- MoCaN2 in P6_3/mmc: r2SCAN formation energy -1.08 eV/atom
- Fe2Ge3O8 in C2/m: r²SCAN+U formation energy -1.77 eV/atom
- La2EuPt3Pb3 in Amm2: r2SCAN formation energy -0.96 eV/atom
- PaAgSiO5 in C2/c: r2SCAN formation energy -2.81 eV/atom
- SnAlZr4N2 in P-6m2: r2SCAN formation energy -1.21 eV/atom
- Ti3Bi3LaO12 in Pc: r2SCAN formation energy -2.65 eV/atom
- PtZnCuO4 in Imma: r2SCAN formation energy -0.97 eV/atom
- Pr2InGe2 in P4/mbm: r2SCAN formation energy -0.83 eV/atom
- Rh9Cr2W in R3m: r2SCAN formation energy -0.18 eV/atom
- MoNaFr2Cl6 in Fm-3m: r²SCAN+U+rVV10 formation energy -1.93 eV/atom
- Y2ScAgN in P4/mmm: r2SCAN formation energy -0.93 eV/atom
- PuAcO5H in C2/c: r2SCAN formation energy -2.70 eV/atom
- CoEr2BaO5 in Immm: r²SCAN+U formation energy -3.19 eV/atom
- Ag2TeSe in Cm: r²SCAN+rVV10 formation energy 0.01 eV/atom
- BiPbO2I in Cmcm: r2SCAN formation energy -1.22 eV/atom
- ScAl2Ge in I4/mmm: r2SCAN formation energy -0.44 eV/atom
- Zn3Au2Rh in P4/mmm: r2SCAN formation energy -0.32 eV/atom
- Cu4SrAsP2 in P4/mmm: r2SCAN formation energy -0.42 eV/atom
- TiN4O12 in P2_1/c: r²SCAN+rVV10 formation energy -0.81 eV/atom
- Na2AcTcN4 in Pmn21: r2SCAN formation energy -0.65 eV/atom
- Sn4Rh4Mg3 in Immm: r2SCAN formation energy -0.42 eV/atom
- Co4NbYB4 in P4/mmm: r2SCAN formation energy -0.47 eV/atom
- CuAg2O2 in Immm: r²SCAN+U formation energy -0.39 eV/atom
- In2Au4CaBa in R-3m: r2SCAN formation energy -0.62 eV/atom
- PaCaLi2F8 in I-4: r2SCAN formation energy -3.86 eV/atom
- Ir4BaSe8 in C2/m: r2SCAN formation energy -0.71 eV/atom
- GaZn3Pt4Y2 in P-4m2: r2SCAN formation energy -0.89 eV/atom
- ZnLa3N in P4/mbm: r²SCAN+rVV10 formation energy -0.78 eV/atom
- Au3CuSr3 in C2/m: r2SCAN formation energy -0.66 eV/atom
- MoPO4 in Cmcm: r²SCAN+U formation energy -2.34 eV/atom
- Pt2HfSr in P4/mmm: r2SCAN formation energy -1.00 eV/atom
- CrScI6 in P-31m: r²SCAN+U+rVV10 formation energy -0.96 eV/atom